First-principles data

DFT (PBEsol) gives CoFe3Si4 in P3, no. 143 a bulk modulus B of 237 GPa.

AMSET without the carriers' screening of phonons (r2SCAN's bands fitted to HSE06's, with spin-orbit coupling) gives Sb2Se3 in C2/m, no. 12 (temperature: 600, bands: hse06, carriers: electrons, doping: 19) an AMSET-calculated electron mobility μe at 600 K of 68 cm² V⁻¹ s⁻¹, a μe (AMSET, 600 K, second-best axis) of 89 cm² V⁻¹ s⁻¹, a fraction of electron scattering due to polar phonons in the pure crystal at 600 K of 94 %, an electron POP scattering rate at 600 K (undoped crystal) of 101.0 per ps, a μn from AMSET at 600 K and 10¹⁹ electrons/cm³ of 63 cm² V⁻¹ s⁻¹ and an AMSET n-type conductivity at 600 K for n = 10¹⁹ cm⁻³ of 101 S/cm.

r2SCAN+rVV10 gives monoclinic Dy2O3 an E_f of -3.95 eV/atom. Measurements on Dy2O3 (C-type cubic (bixbyite), Ia-3) find a formation enthalpy of -1860 kJ/mol (298 K).

r2SCAN+U+rVV10 gives a (01-18)-oriented surface of NiSrO3 in R32, no. 155 (spin polarisation off) a surface energy of 1.72 J/m².

the Bethe-Salpeter equation for an X-ray absorption spectrum (on r2SCAN's bands) predicts that NOF3 in P6_3mc, no. 186 has a Bethe–Salpeter F 1s photoabsorption cross section at the lowest-energy peak of 4.45 Mb.

r2SCAN's bands fitted to HSE06's (with spin-orbit coupling) predicts that Se8S in C2, no. 5 (temperature: 600, bands: hse06, carriers: holes, doping: 19) has a HSE06+SOC band gap of the bands used of 1.99 eV.

r2SCAN+rVV10 gives SnBeLi2Te4 in I-42m, no. 121 an E_f of -0.60 eV/atom.

strained cells' levels (r2SCAN, without spin-orbit coupling) gives CdAg2GeTe4 in I-4, no. 82 (temperature: 900, bands: hse06, carriers: holes, doping: 19) a valence-band deformation potential of 2.8 eV.